Task: estimate the r²SCAN result for Pt2Te [P63/mmc].
Answer: mean on site force constant (Pt) 150 N/m and mean on site force constant (Te) 137 N/m

Q: What does r2SCAN + spin-orbit coupling give for RhTeCl [C2/m] (remark: The undoped crystal's own electrons and holes change the coefficient by 10 μV/K or more up to 10¹⁸ per cm³ at 600 K and up to 10¹⁹ at 900 K, and the second set's often at heavier doping and lower temperature too. Those values, of which some even have their sign reversed, hang on the gap, and on giving electrons and holes the same relaxation time. r2SCAN usually makes a gap too narrow. HSE06 gives these bands a gap of 1.63 eV)?
A: The undoped Seebeck coefficient (600 K) is -397 μV/K and the undoped Seebeck coefficient (900 K) is -278 μV/K.

Q: What does r2SCAN + spin-orbit coupling give for holes in Cu2InGaTe4 [I-42m] (remark: The undoped crystal's own electrons and holes change the coefficient by 10 μV/K or more up to 10¹⁸ per cm³ at 300 K, up to 10¹⁹ at 600 K and up to 10²⁰ at 900 K, and the second set's often at heavier doping and lower temperature too. Those values, of which some even have their sign reversed, hang on the gap, and on giving electrons and holes the same relaxation time. r2SCAN usually makes a gap too narrow. HSE06 gives these bands a gap of 0.62 eV)?
A: The highest power factor over relaxation time (300 K) is 4.8 ×10¹⁰ W/(m K² s), the highest power factor over relaxation time (600 K) is 18 ×10¹⁰ W/(m K² s) and the highest power factor over relaxation time (900 K) is 39 ×10¹⁰ W/(m K² s).

Q: What does r2SCAN+rVV10 give for AuIrF6 [P-1]?
A: The volume is 13.6 Å³/atom.

Task: estimate the HSE06 + spin-orbit coupling result for YMgInS$_4$ [Imma].
Answer: undoped conductivity over relaxation time (a, 900 K) 0.00018 ×10¹⁸ per Ω m s, undoped conductivity over relaxation time (b, 900 K) 0.00016 ×10¹⁸ per Ω m s and undoped conductivity over relaxation time (c, 900 K) 0.00017 ×10¹⁸ per Ω m s

Q: What does HSE06 + spin-orbit coupling give for holes in BaV2O6 [C2/m] (remark: The holes are so heavy that they may hop rather than move in bands, which the calculation assumes)?
A: The Seebeck coefficient at 600 K (doping 1e+18 per cm³) is 866 μV/K, the Seebeck coefficient at 600 K (doping 1e+19 per cm³) is 668 μV/K, the Seebeck coefficient at 600 K (doping 1e+20 per cm³) is 469 μV/K and the Seebeck coefficient at 600 K (doping 1e+21 per cm³) is 271 μV/K.

Q: What does r2SCAN + spin-orbit coupling give for holes in CsAlMo2O8 [P-3m1]?
A: The Seebeck coefficient at 300 K (doping 1e+18 per cm³) is 659 μV/K, the Seebeck coefficient at 300 K (doping 1e+19 per cm³) is 461 μV/K, the Seebeck coefficient at 300 K (doping 1e+20 per cm³) is 264 μV/K and the Seebeck coefficient at 300 K (doping 1e+21 per cm³) is 104 μV/K.

Task: estimate the r²SCAN result for Mg$_2$ZnF$_6$ [P$\bar{3}$m1] (T = 300 K).
Answer: lattice thermal conductivity within one 100 nm grain (a) 3.5 W/(m K), lattice thermal conductivity within one 100 nm grain (b) 3.5 W/(m K) and lattice thermal conductivity within one 100 nm grain (c) 2.7 W/(m K)

Task: estimate the r2SCAN+rVV10 and r2SCAN result for Ag3In2GaSe6 [C2].
Answer: elastic constant (C11) 80.7 GPa, elastic constant (C12) 50.2 GPa, elastic constant (C13) 38.7 GPa, elastic constant (C22) 63.3 GPa, elastic constant (C23) 50.7 GPa and elastic constant (C33) 81.8 GPa

Q: What does r2SCAN+U and HSE06 give for HfV$_2$O$_6$ [C2/m]?
A: The strongest infrared line is 845 cm-1, the strongest infrared line's intensity is 3760 km/mol, the total infrared intensity is 11496 km/mol and the highest polar longitudinal frequency is 1060 cm-1.

Q: What does r2SCAN+rVV10 give for Pb$_2$Ti$_3$O$_8$ [C2/m]?
A: The isochoric specific heat at 298 K is 0.371 J/(g K).

Task: estimate the HSE06 + spin-orbit coupling result for p-type transport in ordered Cd$_{0.5}$Zn$_{0.5}$Se$_{0.5}$S$_{0.5}$ [R3m].
Answer: Seebeck coefficient at 600 K (doping 1e+18 per cm³) 559 μV/K, Seebeck coefficient at 600 K (doping 1e+19 per cm³) 364 μV/K, Seebeck coefficient at 600 K (doping 1e+20 per cm³) 190 μV/K and Seebeck coefficient at 600 K (doping 1e+21 per cm³) 81 μV/K